[r2SCAN] Hf8NiAu3 (P4/mmm): ΔEf = -0.43 eV/atom